Computed values

At the GGA-PBEsol level, substitutional sulfur paired with substitutional boron (S(Ge)–B(Ge)) in diamond-cubic germanium in Fd-3m (exp. lattice, q = +1, C3v) shows a mean distance from B to 3 Ge neighbours (for the defect's B, 64-site cell, one k-point) of 2.073 Å and a mean distance from S to 3 Ge neighbours (for the defect's S, 64-site cell, one k-point) of 2.426 Å.